Compound & Method & E − E$_{start}$ [eV] \\
\hline
GaN: the GaN(10−10) surface with 2 Cl and 1 H added, structure cf9947 & PBEsol & -0.54 \\
Si: silicon with 3 N added, in charge state −1, structure 81ddc7 & PBEsol & -0.45 \\
Ru: the Ru(0001) surface with 2 O and 1 H added, structure f99b30 & PBEsol & 0.27 \\
WS2: monolayer WS2 with 1 Au, 1 P and 1 W added, and 2 S removed, structure 218129 & r2SCAN & -1.01 \\
TiN: the TiN(001) surface with 1 N, 1 O and 2 H added, structure c8e6b6 & PBEsol & -0.45 \\
SiO2: α-quartz with 1 Al, 1 C and 3 H added, and 2 Si removed, in charge state −1, structure c3168b & PBEsol & -0.39 \\
HfO2: the (−111) surface of monoclinic HfO2 with 1 C, 1 O and 2 H added, structure 26279b & r2SCAN & -3.84 \\
MoS2: monolayer MoS2 with 1 Cl, 1 N and 1 H added, and 1 S removed, structure 7c8c3c & r2SCAN & -1.68 \\
Al2O3: α-Al2O3 with 1 Hf, 2 O and 1 H added, and 1 Al removed, in charge state +2, structure e2da2d & r2SCAN & -1.29 \\
ZrO2: monoclinic ZrO2 with 1 C and 1 Y added, and 1 Zr removed, in charge state −1, structure 7fa2c2 & PBEsol & -0.20 \\
GaAs: GaAs with 1 B and 2 H added, and 1 Ga removed, in charge state −2, structure 584f11 & PBEsol & -0.23 \\
SiC: 4H-SiC with 2 N and 1 Si added, structure 9731df & PBEsol & -1.26 \\